DFT results

compound	space group	case	method	remark	result
HgPbSSe	P3m1, #156	-	PET-MAD-S 1.6 (machine-learned potential)	-	Hill-averaged shear modulus G$_H$ 12.22 GPa; Hill-averaged Young's modulus 33.49 GPa; elastic constant C$_{11}$ 62.85 GPa; elastic constant C$_{12}$ 32.31 GPa; elastic constant C$_{13}$ 32.24 GPa; elastic constant C$_{33}$ 66.56 GPa
Al$_2$InP$_2$Sb	Imm2, #44	(010) facet, 12.4 Å thin film	HSE06 hybrid DFT	-	average distance from each atom to its closest neighbor 2.454 Å; height difference between the highest and lowest nuclei in the film 11.22 Å; minimum interatomic distance 2.345 Å
Co$_3$Fe$_4$Pd	I4/mmm, #139	point defect Ni$_{\mathrm{Co}}$ (next to 4 Co and 8 Fe), substituted fraction x = 1/12	HSE06 hybrid DFT	-	density of electronic states g(E) within roughly 0.4 eV on either side of the Fermi level 0.318 states/eV per atom; spin polarisation in the vicinity of the Fermi level -33.42 %; total spin magnetic moment of the cell 72.78 Bohr magnetons; maximum spin magnetic moment on a single atom 3.341 Bohr magnetons
Ni$_4$Sn$_2$Sr	-	slab model of the (101) surface, thickness ~8 Å, Pt replacing the outermost Ni atoms	rev-vdW-DF2	-	density of electronic states g(E) within roughly 0.2 eV on either side of the Fermi level 0.707 states/eV per atom
N$_2$OTaY	Pmc2$_1$, #26	(010) facet, 18.4 Å thin film	HSE06 hybrid DFT	-	IP 5.72 eV
V2GaC	R-3m, #166	(11-20)-oriented surface, 8.7 Å slab	r2SCAN meta-GGA	-	work function 3.97 eV
ordered Ga$_{1.5}$Al$_{0.5}$Se$_{0.5}$Te$_{2.5}$	Cm, #8	point defect Bi$_{\mathrm{Te}}$ (site 2 of 5), substituted fraction x = 1/15	DFT (PBEsol)	doubtful	total spin magnetic moment of the cell 0.196 Bohr magnetons; maximum spin magnetic moment on a single atom 0.020 Bohr magnetons
Lu2Ge2O7	C2/m	(110) surface, 5.4 Å film	DFT (PBEsol)	-	computed E$_g$ (direct) 3.305 eV
zircon-type ZrSiO$_4$	-	point defect Zn$_{\mathrm{Zr}}$, substituted fraction x = 1/6	r2SCAN meta-GGA	-	total spin magnetic moment of the cell 1.998 Bohr magnetons; maximum spin magnetic moment on a single atom 0.170 Bohr magnetons
MnPdSi$_2$Y	I$\bar{4}$m2, #119	(100) facet, 6.0 Å thin film	r2SCAN meta-GGA	-	average distance from each atom to its closest neighbor 2.495 Å; height difference between the highest and lowest nuclei in the film 4.392 Å; minimum interatomic distance 2.322 Å
In3AlP2As2	Amm2	-	HSE06 hybrid DFT	-	computed largest energy gap near the Fermi level 1.299 eV; computed energy separation between the highest filled and lowest empty states 1.299 eV
Pd3Au2AgSn6	C2/m	-	r2SCAN meta-GGA	-	density of electronic states g(E) within roughly 0.4 eV on either side of the Fermi level 0.329 states/eV per atom
C$_2$NbTa$_2$W	P3m1, #156	(11$\bar{2}$0) facet, 6.2 Å thin film	vdW-DF3-opt2	-	density of electronic states g(E) within roughly 0.2 eV on either side of the Fermi level 0.797 states/eV per atom
Al$_2$Ca$_2$MgTl$_4$	C2/m, #12	-	MACE-MPA-0 (machine-learned potential)	-	average volume per atom 26.3 Å³/atom
CoFe$_5$Pt$_4$	Pmmm, #47	(110) facet, 8.6 Å thin film	HSE06 hybrid DFT	-	computed E$_g$ 0.00 eV
GeRhZr$_4$	I422, #97	point defect Sb$_{\mathrm{Ge}}$, substituted fraction x = 1/4	DFT (PBEsol)	-	substitution energy E$_{sub}$ 0.50 eV
RuO$_2$ (ruthenium oxide)	C2/m, #12	-	HSE06 hybrid DFT	-	density of electronic states g(E) within roughly 0.4 eV on either side of the Fermi level 0.255 states/eV per atom
AlN (aluminium nitride)	F$\bar{4}$3m, #216	point defect Co$_{\mathrm{Al}}$, 6.25% Co substitution	r2SCAN meta-GGA	-	lattice constant a 4.376 Å; average distance from the dopant site to its 4 nearest neighbors 1.944 Å; change in average atomic volume 0.442 %
V2Ni3	Cmcm	-	r2SCAN+rVV10	doubtful: it includes the strain energy of another functional's geometry	formation enthalpy -0.18 eV/atom
Br$_2$Cs$_2$I$_4$Nb	I4/mmm, #139	neutral point defect Br$_{\mathrm{i}}$, 36-site supercell	DFT-LDA	-	density of electronic states g(E) within roughly 0.4 eV on either side of the Fermi level 0.736 states/eV per atom
Mg$_2$Te$_7$Zn$_5$	Imm2, #44	neutral point defect V$_{\mathrm{Te}}$ (site 2 of 4), 28-atom supercell, elemental reference states	DFT-LDA	doubtful: it includes the strain energy of another functional's geometry	formation enthalpy 3.56 eV
Mn$_6$SiV$_5$	Cmmm, #65	-	PET-OMat-S (machine-learned potential)	-	average volume per atom 11.7 Å³/atom
Co$_2$Ge (dicobalt germanide)	Pnma, #62	(100) facet, 4.9 Å thin film	HISS	doubtful	work function 4.49 eV
Y5PtTe4	I4/mmm	-	vdW-DF-cx	doubtful: it includes the strain energy of another functional's geometry	formation enthalpy -1.35 eV/atom
AlAuNb	I4mm, #107	(100) facet, 8.9 Å thin film	HSE06 hybrid DFT	-	work function 3.85 eV
Cu$_3$Fe$_4$LuO$_{12}$	Im$\bar{3}$, #204	-	DFT (PBEsol)	-	density of electronic states g(E) within roughly 0.4 eV on either side of the Fermi level 0.636 states/eV per atom; maximum spin magnetic moment on a single atom 1.301 Bohr magnetons
MoNTa	P4/nmm, #129	point defect Li$_{\mathrm{Mo}}$, 25% Li substitution	DFT (PBEsol)	-	density of electronic states g(E) within roughly 0.4 eV on either side of the Fermi level 0.418 states/eV per atom
Al$_3$CuY$_2$	P3m1, #156	(11$\bar{2}$0) facet, 6.6 Å thin film	DFT (PBEsol)	-	density of electronic states g(E) within roughly 0.2 eV on either side of the Fermi level 0.814 states/eV per atom
rhombohedral KNbO3	R3m	neutral O vacancy, 35-atom cell, from the pure elements	DFT (PBEsol)	-	formation enthalpy 4.66 eV
C$_3$Ge$_2$Si$_2$Sn	P1, #1	-	r2SCAN meta-GGA	-	mass per unit volume 5.165 g cm⁻³; average distance from each atom to its closest neighbor 2.010 Å; lattice constant a 4.878 Å; lattice parameter b 4.891 Å; cell length c 5.836 Å; average distance d$_{avg}$ from Ge to the 4 nearest atoms 2.236 Å
rock-salt zirconium mononitride	Fm$\bar{3}$m, #225	point defect Sb$_{\mathrm{Zr}}$, substituted fraction x = 1/16	DFT-LDA	-	density of electronic states g(E) within roughly 0.4 eV on either side of the Fermi level 0.314 states/eV per atom
In$_2$Ir$_2$Sr	P4/nmm, #129	neutral point defect V$_{\mathrm{Ir}}$ (4-fold site), 30-site supercell	r2SCAN meta-GGA	-	density of electronic states g(E) within roughly 0.4 eV on either side of the Fermi level 0.436 states/eV per atom